Calculated properties

The reaction InCl3(CO)* + CO(g) → InCl3(CO)2* at a top In atom (originally bonded to 5 O) on (111)-oriented bixbyite In2O3 with a clean surface (surface area of 1.78 nm² per cell) was studied in RPBE//r²SCAN+rVV10 (remark: not checked against measurements; a state may be metastable), where its reaction energy of the ligand's uptake equals 0.03 eV.
the gas-phase dissociation SiEt2Cl2 → SiEtCl2 + C2H5 was studied in CCSD(T)//ωB97X-D3(BJ) (remark: not checked against measurements), where its bond dissociation energy at 0 K equals 3.85 eV.
Within rev-vdW-DF2, Si(nPr)Cl3 adsorbed on bare RuO2(110) (coverage 0.85 per nm², reacted: split into SiC3H7Cl2 (on O and Ru) and Cl (on Ru), 1 Si-Cl bond opened) (remark: the same calculation in r2SCAN+rVV10 missed its lab check; other products may be lower) is found to have a reactive adsorption energy from the gas (negative if exothermic) of -3.02 eV.
The etch step (*O)SiF3 + HF(g) → *OH + SiF4(g) (HF breaking the last Si-O back bond; once the site has reacted with 2 HF; the site also has a dative bond to *NH2) on a-Si2N2O slab carrying 1.7 NH2, 3.4 OH and 3.4 NH per nm² of surface (at the Si that starts bonded to F at 1.64, F at 1.64, F at 1.67, N at 1.75 and O at 1.77 Å, whose 1.77 Å bond breaks, 1.18 nm² cell) was studied in HSE06-D3(BJ)//r²SCAN+rVV10 (remark: its edge-sharing tetrahedra may be unusually reactive; one patch of a glass that a learned potential made; one site of one small amorphous model; other bonds change too; the reference surface relaxed to a lower form; the surface is metastable, as it has a lower form), where its theoretical gap of the thin slab with its surface states (after the step, with any gaseous product gone) equals 4.96 eV, its highest occupied level of the slab (after the step, with any gaseous product gone, relative to vacuum) equals -5.95 eV and its lowest unoccupied level of the slab (after the step, with any gaseous product gone, relative to vacuum) equals -0.99 eV.
the first intermediate in the aqueous cleavage of the Si-Si bond of SiF-Si across the dimer of a nine-atom cage cut from Si(100) and capped with H (a cluster model of silicon) by F⁻ (3 further explicit waters, etchant at 1 mol/L, associative path; at this point: adduct) was studied in B3LYP-D4/C-PCM, where its Si-Si distance (bond to the leaving group) equals 2.386 Å.
monoclinic PdHfGe (P21/m) (r2SCAN-optimized geometry with lattice parameters b < a < c) was studied in LAK + Boltzmann transport with a constant mean free path (remark: the same calculation in r2SCAN missed its lab check; so anisotropic that a polycrystal's value can lie far from the mean), where its apparent carrier density from the size of the mean Hall coefficient at 295 K equals 0.613 ×10²² cm⁻³ and its Hall mobility at 295 K per nm of mean free path equals 1.90 cm²/(V s).
Within DFT-r2SCAN, fluorite calcium fluoride is found to have a top of the phonon bands (120-site supercell, without LO-TO splitting) of 440 cm-1.
Within PBEsol on rescaled r²SCAN geometries, an extra O atom in amorphous Ti37Al27C36 (in one cell, at the highest saddle of the easiest endless path, with nearby atoms Al 1.80, Al 1.87, Ti 1.96, Ti 2.46 Å away, without zero-point energy) (remark: not checked against measurements; the glass itself settled at a site, which makes this unsure; a site's energy may be too low, if the glass itself settled; a most stable site has a host atom moved to another place, and a lower one may have been missed; for H in metallic glasses such barriers are mostly above the measured ones; a learned potential made the glass) is found to have an activation energy of diffusion of 1.21 eV.